Calculated properties

compound  space group  theory  result
Mg-Hf-In compound MgHfIn2  P4/mmm, No. 123  r2SCAN  volume 21 Å³/atom
Gd2SbI2  P-3m1  r2SCAN+rVV10  interband ε2 (0.5 eV) 0.25; interband ε2 (0.75 eV) 1.4; interband ε2 (1 eV) 4.3; interband ε2 (1.25 eV) 2.0; interband ε2 (1.5 eV) 0.72; interband ε2 (2 eV) 7.9
Y-Pt-In compound YPt6In  P4/mmm, No. 123  r2SCAN  mean Bader charge (Y) 1.80 e; mean Bader charge (Pt) -0.49 e; mean Bader charge (In) 1.13 e
aluminum tungsten oxide (AlW3O8)  P-1, No. 2  r2SCAN+U  hole mass (at 14° from [011]) 4.6 m_e; hole mass (at 25° from [1−10]) 8.5 m_e; hole mass (at 14° from [110]) 13 m_e